At the HSE06 fit to orders level, triclinic V4O7 (space group P-1) (transition: Curie) shows a Curie-Weiss temperature by the fit to orders in HSE06 of 34 K. Measurements on it find a Curie-Weiss temperature of -20 K (fit above the metal-insulator transition). At the HSE06 fit to orders level, NaCuMnSe2 (space group P3m1) (transition: Néel) shows a Curie-Weiss temperature by the fit to orders in HSE06 of -420 K. At the HSE06 fit to orders level, CuO (space group P42/mmc) (transition: Néel) shows a Curie-Weiss temperature by the fit to orders in HSE06 of -86 K. At the HSE06 fit to orders level, orthorhombic (H3O)Fe2O(AsF6)4F (space group Pmc2_1) (transition: Néel) shows a Curie-Weiss temperature by the fit to orders in HSE06 of -700 K. At the HSE06 fit to orders level, CuFeIn2O5 (space group P-6m2) (transition: Néel) shows a Curie-Weiss temperature by the fit to orders in HSE06 of -1044 K. At the HSE06 fit to orders level, tetragonal Cu2MoO5 (space group I4_1/a) (transition: Néel) shows a Curie-Weiss temperature by the fit to orders in HSE06 of 0.0 K. According to HSE06 fit to orders, monoclinic Nb2V4O9 (space group Cc) (transition: either) has a Curie-Weiss temperature by the fit to orders in HSE06 of -1835 K. At the HSE06 fit to orders level, orthorhombic Li12MnO7 (space group Pnma) (transition: Néel) shows a Curie-Weiss temperature by the fit to orders in HSE06 of -749 K. According to HSE06 fit to orders, trigonal MnSi2B2O8 (space group P-3) (transition: Néel) has a Curie-Weiss temperature by the fit to orders in HSE06 of -3 K. At the HSE06 fit to orders level, monoclinic Mg2VO3 (space group Cm) (transition: Néel) shows a Curie-Weiss temperature by the fit to orders in HSE06 of -1021 K. At the HSE06 fit to orders level, orthorhombic MoBr2F2 (space group Cmce) (transition: Néel) shows a Curie-Weiss temperature by the fit to orders in HSE06 of -82 K. At the HSE06 fit to orders level, hexagonal CoFeSc2GaO7 (space group P6_3mc) (transition: Néel) shows a Curie-Weiss temperature by the fit to orders in HSE06 of -932 K. According to HSE06 fit to orders, mullite-type Bi2Fe4O9 (transition: Néel) has a Curie-Weiss temperature by the fit to orders in HSE06 of -901 K. At the HSE06 fit to orders level, cubic CaCu3Tc4O12 (space group Im-3) (transition: Néel) shows a Curie-Weiss temperature by the fit to orders in HSE06 of -877 K. At the HSE06 fit to orders level, Fe4Mo3O15 (space group R3) (transition: Néel) shows a Curie-Weiss temperature by the fit to orders in HSE06 of -805 K. At the HSE06 fit to orders level, SrCu3O4 (space group P4/mmm) (transition: Néel) shows a Curie-Weiss temperature by the fit to orders in HSE06 of -465 K. At the HSE06 fit to orders level, cubic Ni2GeO4 (space group Fd-3m) (transition: Néel) shows a Curie-Weiss temperature by the fit to orders in HSE06 of 13 K. Experimentally, it has a Curie-Weiss temperature of -6 K (cubic). According to HSE06 fit to orders, triclinic Ca5MgFe4(CO2)2(CO3)12 (space group P-1) (transition: either) has a Curie-Weiss temperature by the fit to orders in HSE06 of -56 K. At the HSE06 fit to orders level, monoclinic CuMn3O4 (space group C2/m) (transition: Néel) shows a Curie-Weiss temperature by the fit to orders in HSE06 of -755 K. According to HSE06 fit to orders, Cu5FeAl2Cr2O10 (space group C2/m) (transition: Curie) has a Curie-Weiss temperature by the fit to orders in HSE06 of -46 K. At the HSE06 fit to orders level, trigonal Cu5FeSc2Ga3AlO13 (space group P3m1) (transition: Néel) shows a Curie-Weiss temperature by the fit to orders in HSE06 of -2211 K. At the HSE06 fit to orders level, rhombohedral LaCu3AlTc3O12 (space group R-3) (transition: Curie) shows a Curie-Weiss temperature by the fit to orders in HSE06 of -637 K. According to HSE06 fit to orders, tetragonal FeVF5 (space group P4_2/mnm) (transition: Néel) has a Curie-Weiss temperature by the fit to orders in HSE06 of -48 K. According to HSE06 fit to orders, orthorhombic ZnCoFe2V2O10 (space group Pmn2_1) (transition: Néel) has a Curie-Weiss temperature by the fit to orders in HSE06 of -234 K. At the HSE06 fit to orders level, cubic ZnMn3O4 (space group P-43m) (transition: Néel) shows a Curie-Weiss temperature by the fit to orders in HSE06 of -879 K. According to HSE06 fit to orders, trigonal Mn7Ti4O18 (space group P3) (transition: either) has a Curie-Weiss temperature by the fit to orders in HSE06 of -506 K. At the HSE06 fit to orders level, Bi4Fe3O12 (space group I-43d) (transition: Néel) shows a Curie-Weiss temperature by the fit to orders in HSE06 of -73 K.